Computed values

We ran rev-vdW-DF2 on a 2D sheet of ordered Hf₀.₅Zr₀.₅SeTe in P2/m (4-layer slab) and found that its work function is 4.89 eV.
We ran DFT-LDA on the (010) surface of HfTiSi2 in P21/m (7.3 Å film) and found that its work function is 4.02 eV.